Computed values

Si1−xGex (x = 0.1875)/Si (substrate: Si0.875Ge0.125(001)) was studied in HSE06+SOC, where its CBM of Si relative to Si0.8125Ge0.1875 equals -0.134 eV, its VBM of Si0.8125Ge0.1875 relative to Si equals 0.140 eV, its theoretical Eg(Si0.8125Ge0.1875) equals 1.041 eV and its theoretical Eg(Si) equals 1.047 eV.